Simulation summary

## HfZrMn4 in P6_3mc, hexagonal, FM
PBE results
remark: doubtful
magnetic moment: 0.4 μB/atom